According to r2SCAN+rVV10, Ba2SbI (space group R-3m) has a total magnetic moment per atom of 0.00 μB/atom.